DFT results

orthorhombic Pca2_1 Hf0.5Zr0.5O2 with La and Ce on 6.25% and 3.12% of the cation sites and compensating V_O on 1.56% of the O sites, fully relaxed Zr15Hf14La2CeO63 supercell, one special quasi-random structure by HSE06 (remark: not checked against measurements) → calculated band-gap energy (counting any defect levels) 4.07 eV